Q: What does WC+SOC give for CuMgSb (P6_3/mmc)?
A: The density of states within about 0.2 eV of the Fermi energy is 0.162 states/eV per atom.

Q: What does optB86b-vdW give for Hf4Si2CN (P-3m1)?
A: The density of states within about 0.2 eV of the Fermi energy is 0.342 states/eV per atom.

Task: estimate the WC result for Ag3Ca4Ge (R-3m).
Answer: density of states within about 0.2 eV of the Fermi energy 0.430 states/eV per atom

Q: What does GFN1-xTB (tight binding) give for WSi3C4 (R3m)?
A: The density of states within about 0.2 eV of the Fermi energy is 0.235 states/eV per atom.

Task: estimate the LAK result for WNbZr (Imma) (on the lattice of ZrVW).
Answer: density of states within about 0.2 eV of the Fermi energy 0.839 states/eV per atom

Task: estimate the GAM result for VBaBr6 (R-3) (remark: doubtful: it relaxed to a cell whose proportions differ from the given one's by over 8%).
Answer: density of states within about 0.2 eV of the Fermi energy 0.785 states/eV per atom, spin polarization near E_F 99.77 % and largest on-site spin moment 1.481 μ_B

Q: What does r2SCAN-L give for Ni7Ta (Fm-3m) (-1.5% uniaxial strain along [110])?
A: The density of states within about 0.2 eV of the Fermi energy is 1.059 states/eV per atom.

Q: What does MS-B86bl give for Bi2Pb5O2 (P4/mmm)?
A: The density of states within about 0.2 eV of the Fermi energy is 0.089 states/eV per atom.

Task: estimate the HISS result for AlFeRu2 (Fm-3m) (+0.8% biaxial strain in the (110) plane) (remark: not the ground state).
Answer: density of states within about 0.2 eV of the Fermi energy 0.502 states/eV per atom, spin polarization near E_F -1.49 % and largest on-site spin moment 3.492 μ_B

Q: What does BEEF-vdW give for MoTa3C4 (R-3m)?
A: The density of states within about 0.2 eV of the Fermi energy is 0.378 states/eV per atom.

Q: What does TM give for Pb3Fe2Mn (Cmmm)?
A: The density of states within about 0.2 eV of the Fermi energy is 0.814 states/eV per atom, the spin polarization near E_F is -47.78 % and the largest on-site spin moment is 3.515 μ_B.

Task: estimate the r2SCAN result for MgLuPd4In2 (R-3m) (+0.75% uniaxial strain along [0001]).
Answer: density of states within about 0.2 eV of the Fermi energy 0.354 states/eV per atom, strain-induced change in total energy 0.476 meV atom⁻¹ and longitudinal stress in uniaxial tension (+) or compression (−) 1.114 GPa

Task: estimate the rVV10 result for epsilon-Ti2N (P42/mnm) (+2.4% biaxial strain in the (100) plane, other dimensions held).
Answer: density of states within about 0.2 eV of the Fermi energy 0.536 states/eV per atom, strain-induced change in total energy 19.77 meV atom⁻¹ and direction-averaged in-plane stress σ_ip (positive for tension) 10.00 GPa

Task: estimate the optB88-vdW result for Li4Sr3Si2 (C2/m).
Answer: density of states within about 0.2 eV of the Fermi energy 0.399 states/eV per atom

Task: estimate the r2SCAN+rVV10 result for NbHfS3Te (P3m1) (-0.75% uniaxial strain along [1-100]) (remark: doubtful).
Answer: density of states within about 0.2 eV of the Fermi energy 0.503 states/eV per atom

Task: estimate the MS-B86bl result for TiRu4In (F-43m).
Answer: density of states within about 0.2 eV of the Fermi energy 1.070 states/eV per atom

Task: estimate the TPSS result for MoTaSnS6 (P3m1).
Answer: density of states within about 0.2 eV of the Fermi energy 0.342 states/eV per atom

Q: What does MS-PBEl give for Ni2Mo3Nb4 (P-3m1)?
A: The density of states within about 0.2 eV of the Fermi energy is 1.092 states/eV per atom.

Task: estimate the PBEsol result for V2NbGe (Ama2) (on the lattice of NbV2Si).
Answer: density of states within about 0.2 eV of the Fermi energy 1.323 states/eV per atom

Q: What does PBEsol give for Nb2NiPt (P2/m) (+0.75% biaxial strain in the (001) plane)?
A: The density of states within about 0.2 eV of the Fermi energy is 0.960 states/eV per atom, the strain-induced change in total energy is 1.841 meV atom⁻¹ and the direction-averaged in-plane stress σ_ip (positive for tension) is 2.919 GPa.

Task: estimate the PBEsol result for Ni3Co5 (Cmmm).
Answer: density of states within about 0.2 eV of the Fermi energy 1.096 states/eV per atom, spin polarization near E_F -71.84 % and largest on-site spin moment 1.636 μ_B

Task: estimate the r2SCAN result for ZrTaAu8 (Cmmm).
Answer: density of states within about 0.2 eV of the Fermi energy 0.465 states/eV per atom

Task: estimate the LDA result for Al4MgSr (P6/mmm).
Answer: density of states within about 0.2 eV of the Fermi energy 0.496 states/eV per atom

Task: estimate the TM result for CuZn5 (P4/mmm).
Answer: density of states within about 0.2 eV of the Fermi energy 0.315 states/eV per atom

Q: What does PBEsol give for CdAu3 (I4/mmm)?
A: The density of states within about 0.2 eV of the Fermi energy is 0.289 states/eV per atom and the ⟨v_F⟩ is 12.93 10⁵ m/s.

Q: What does LDA give for CoSc2Mg2 (I4/mmm) (at 4 GPa)?
A: The density of states within about 0.2 eV of the Fermi energy is 0.657 states/eV per atom, the spin polarization near E_F is -2.04 % and the largest on-site spin moment is 0.372 μ_B.

Q: What does HSE06 give for GaPt6Ge (I-42m) (+0.8% biaxial strain in the (001) plane)?
A: The density of states within about 0.2 eV of the Fermi energy is 0.401 states/eV per atom, the strain-induced change in total energy is 1.208 meV atom⁻¹ and the direction-averaged in-plane stress σ_ip (positive for tension) is 1.713 GPa.

Q: What does PBEsol give for GaNi2Co (P4/mmm) (-1% biaxial strain in the (001) plane)?
A: The density of states within about 0.2 eV of the Fermi energy is 1.058 states/eV per atom, the ⟨v_F⟩ is 2.132 10⁵ m/s, the spin polarization near E_F is -63.55 %, the largest on-site spin moment is 1.177 μ_B, the strain-induced change in total energy is 1.509 meV atom⁻¹ and the direction-averaged in-plane stress σ_ip (positive for tension) is -2.355 GPa.

Q: What does r2SCAN+D3(BJ) give for C40 TiSi2 (P6222)?
A: The density of states within about 0.2 eV of the Fermi energy is 0.361 states/eV per atom.

Q: What does r2SCAN-L give for InPd5Zr4 (P4/mmm)?
A: The density of states within about 0.2 eV of the Fermi energy is 1.006 states/eV per atom.

Task: estimate the HISS result for ZnPt2Si2 (C2/m).
Answer: density of states within about 0.2 eV of the Fermi energy 0.206 states/eV per atom, G_H 75.79 GPa, Hill Young's modulus E_H 198.1 GPa, ν_H 0.307, polycrystalline longitudinal sound velocity 5.031 km/s and v_t (polycrystal) 2.656 km/s

Task: estimate the HSE06 result for GdAuAl4Ge2 (R-3m).
Answer: density of states within about 0.2 eV of the Fermi energy 0.167 states/eV per atom, spin polarization near E_F 6.47 % and largest on-site spin moment 7.123 μ_B